Q: What does HSE give for CuHf2Sb3 (P-4m2)?
A: The formation energy is -0.45 eV/atom.

Task: estimate the LDA result for CsAgTe (P4/nmm) (remark: doubtful: it includes the strain energy of another functional's geometry).
Answer: formation energy -0.57 eV/atom

Q: What does SevenNet-l3i5 (machine-learned potential) give for RbIn₄I₅ (I4/m, no. 87)?
A: The formation energy is -0.79 eV/atom.

Q: What does GGA-PBEsol give for ZrTa₅C₆ (P3̄m1, no. 164)?
A: The formation energy is -0.74 eV/atom.

Q: What does HSE give for ScLiGa₂ (R3̄m, no. 166) (remark: doubtful: it includes the strain energy of another functional's geometry)?
A: The formation energy is -0.46 eV/atom.

Task: estimate the LDA result for AgScGa (P63/mmc) (remark: doubtful: it includes the strain energy of another functional's geometry).
Answer: formation energy -0.39 eV/atom

Task: estimate the GGA-PBEsol result for Ba₂CuZnO₄ (P4/mmm, no. 123).
Answer: formation energy -1.84 eV/atom

Q: What does PET-OMat-S (machine-learned potential) give for Pt₆AuMn (Fm3̄m, no. 225) (remark: not the ground state)?
A: The formation energy is -0.14 eV/atom.

Q: What does HSE give for NiMgGe (P4/nmm, no. 129) (remark: doubtful: it includes the strain energy of another functional's geometry)?
A: The formation energy is -0.34 eV/atom.

Q: What does GGA-PBEsol give for LuSeF (P6₃/mmc, no. 194)?
A: The formation energy is -2.72 eV/atom.

Task: estimate the GGA-PBEsol result for NiAg₃In₂ (P2/m, no. 10).
Answer: formation energy -0.01 eV/atom

Q: What does LAK give for Si₅Sn (P3m1, no. 156)?
A: The formation energy is 0.14 eV/atom.

As measured, OsP2 (Pnnm) has a formation enthalpy of -33 kcal/mol (298 K).
Q: What does SevenNet-l3i5 (machine-learned potential) give for marcasite-type OsP₂ (Pnnm, no. 58)?
A: The formation energy is -0.54 eV/atom.

Task: estimate the PET-OMat-S (machine-learned potential) result for Cd₃HgZn₂Se₆ (P3m1, no. 156).
Answer: formation energy -0.56 eV/atom

Q: What does optPBE-vdW give for In2Ga3N2As3 (Imm2)?
A: The formation energy is -0.05 eV/atom.

Task: estimate the HSE result for LiAgTaNbO₆ (R3, no. 146).
Answer: formation energy -2.35 eV/atom

Task: estimate the GGA-PBEsol result for Ga₄NP₂Bi (R3m, no. 160).
Answer: formation energy -0.04 eV/atom

Q: What does SOGGA give for Sc₂SeO (R3̄m, no. 166)?
A: The formation energy is -2.21 eV/atom.

Q: What does PET-MAD-S 1.6 (machine-learned potential) give for SnCdS₂ (P3̄m1, no. 164)?
A: The formation energy is -0.52 eV/atom.

Q: What does LDA give for Rb₂Li₂ZrTe₄ (C222, no. 21)?
A: The formation energy is -1.05 eV/atom.

Q: What does AM05 give for Ti₃Ir (Immm, no. 71) (remark: doubtful: it includes the strain energy of another functional's geometry)?
A: The formation energy is -0.56 eV/atom.

Task: estimate the r²SCAN result for In₃V₂NiSe₆ (P6̄2m, no. 189).
Answer: formation energy -0.47 eV/atom

Task: estimate the LAK result for ordered In₀.₂Al₀.₈Sb (R3m, no. 160) (remark: doubtful: it includes the strain energy of another functional's geometry).
Answer: formation energy -0.24 eV/atom

Task: estimate the HSE result for CsNaPdH₂ (R3m, no. 160).
Answer: formation energy -0.23 eV/atom